Calculated properties

With HSE06, we obtain for the carbon–magnesium complex (CO–MgZr) in monoclinic zirconium dioxide (P2₁/c, No. 14) (charge -1, spin 1/2, on the O site with 3 Zr at a mean 2.09 Å, about C1 symmetry, nucleus: O with 3 Zr at 2.04 to 2.13 Å, 2.81 Å from the atom with the most spin) (remark: this charge is never the stable one) an isotropic hyperfine interaction with the oxygen-17 nucleus of -4.47 MHz, a ¹⁷O anisotropic hfi parameter (A∥ − a)/2 of -1.41 MHz, a net unpaired spin inside the atomic Voronoi polyhedron of 0.008 electrons, a s-projected spin magnetization within the atom's PAW sphere of 0.001 electrons and a p-orbital spin population in the atom's PAW sphere of 0.005 electrons.
With r2SCAN on HSE06 geometries, we obtain for the aluminum–tungsten complex (AlHf–WHf) in ordered Hf₀.₅Zr₀.₅O₂ (Pc, No. 7) (polar orthorhombic phase, Hf and Zr in alternate (001) planes, charge -1, spin 1, about C1 symmetry, nucleus: O with 1 W at 2.06 Å, 1 Hf at 2.13 Å and 1 Zr at 2.14 Å, 2.06 Å from the atom with the most spin) (remark: in a test radical the isotropic part was over 25% off the all-electron value) an isotropic hyperfine interaction with the oxygen-17 nucleus of -1.92 MHz and a ¹⁷O anisotropic hfi parameter (A∥ − a)/2 of 2.04 MHz.